We ran r²SCAN on an In atom (neighbours O at 2.17, 2.17, 2.20, 2.20 and 2.20 Å; H at 1.94 Å; nearest metal Zn at 2.99 Å; 1.94 Å from the defect) at an O vacancy holding one H (charge 0; as H on metal; the missing O was bonded to 2 In and 1 Ga; nearest metals Ga at 1.7 Å, In at 2.0 Å, In at 2.4 Å, Ga at 3.3 Å and Zn at 3.4 Å) in amorphous InGaZnO4 (cooled at 3 K/ps) (remark: a learned potential made the glass; it may ionize in a larger cell; this form is never the stable one in HSE06) and found that its site-projected s spin magnetisation (PAW sphere) is 0.016 electrons, its p component of the local spin magnetization in the PAW sphere is 0.016 electrons and its d-orbital spin population in the atom's PAW sphere is 0.004 electrons.